DFT results

Be2Hg8Se6TeS3 (space group C2, #5)
functional: PET-OMAD-S (machine-learned potential)
highest zone-centre vibration of the computed cell: 483.2 cm⁻¹
energy of mixing from BeHg4Se3Te2 and BeHg4Se3S2 in the Imm2 structure: 6.233 meV/atom